r²SCAN+rVV10 predicts that Mo on As's site in monoclinic As2Se3 (P21/c) (on the 4e site with 3 Se neighbours at a mean 2.43 Å) (remark: a lower state may be missing; the spin is unsure) has a local magnetic moment on the Mo atom in charge state +1, within its PAW sphere of 1.68 μB, a local magnetic moment on the Mo atom in charge state 0, within its PAW sphere of 2.39 μB, a local magnetic moment on the Mo atom in charge state -1, within its PAW sphere of 1.67 μB and a local magnetic moment on the Mo atom in charge state -2, within its PAW sphere of 1.08 μB.